{"compound": "TaRuIrRh", "space_group": "Pmmm, #47", "method": "HISS+SOC", "computed Eg [eV]": 0.00}